DFT results

At the LDA level, IrNiPt₆Si₈ (No. 8) shows an average DOS within approximately ±0.4 eV of the Fermi level of 0.253 states/eV per atom. According to PBEsol, the As(Te) defect in SnK₄Te₄ (No. 215) (with 6.25% arsenic) has a net spin magnetic moment per cell of 0.999 μB and a highest spin moment of any atom of 0.325 μB. At the PBE level, the Co(Pt) defect (next to 2 Ge, 2 Ni, 2 Pt and 4 Si) in NiPtGeSi (No. 6) (site fraction 1/8) shows an average DOS within approximately ±0.4 eV of the Fermi level of 0.339 states/eV per atom. At the LDA level, Be3MnCoZn3 (P-4m2) shows an average DOS within approximately ±0.4 eV of the Fermi level of 0.503 states/eV per atom, a spin polarization P close to the Fermi level of 5.72 % and a highest spin moment of any atom of 1.611 μB. At the PBE level, Pt substituting for Ni in C15 HfNi2 (Fd-3m) (1 in 16) shows a substitution energy of -0.82 eV. At the PBE+D3(BJ) level, Si5GeN8 (Cc) shows a calculated widest gap in the density of states around E_F of 4.125 eV and a calculated electronic gap between occupied and empty levels of 4.125 eV. According to PBE+D3(BJ), the (010) surface of AgAu2 (Immm) (4.1 Å film) has an electron work function of 4.92 eV. At the PBE+D3 level, a (0 1 0)-oriented surface of ordered BiSbSe₁.₅Te₁.₅ (No. 8) (thickness t = 6.3 Å) (remark: doubtful: it includes the strain energy of another functional's geometry) shows a specific surface energy of 0.43 J/m^2. At the PBE level, a (0 1 0)-oriented surface of Co₂VTiSi₂ (No. 11) (thickness t = 3.6 Å) shows an electron work function of 4.58 eV. According to PBE, the (11-20) surface of Al3SbAs2 (P3m1) (6.3 Å film) has an electron affinity χ of 4.96 eV. According to PBEsol, the W(Hf) defect (12-fold site) in Al₂Hf₃Ca₃C₂ (No. 115) (with 16.7% tungsten) has an average DOS within approximately ±0.4 eV of the Fermi level of 0.472 states/eV per atom. At the r2SCAN+rVV10 level, the V(Ti)⁰ defect in half-Heusler CoTiSb (supercell size: 24 atoms) shows a calculated widest gap in the density of states around E_F of 0.355 eV and a calculated electronic gap between occupied and empty levels of 0.000 eV. At the PBEsol level, ordered AlP₀.₅Sb₀.₅ (No. 156) shows a mean atomic volume of 24.5 Å³/atom. According to PBE, a (112̄0)-oriented surface of NiPtCo (No. 156) (thickness t = 6.6 Å) has a mean distance to the closest neighbouring atom of 2.431 Å, a distance between the top and bottom atomic planes of the slab of 5.385 Å and a smallest interatomic separation of 2.348 Å. According to PBEsol, the (11-20) surface of MgZnO2 (P3m1) (4.9 Å film) has a specific surface energy of 1.26 J/m^2. At the PBE level, CSi₃ (No. 148) (remark: doubtful) shows an average DOS within approximately ±0.4 eV of the Fermi level of 0.149 states/eV per atom.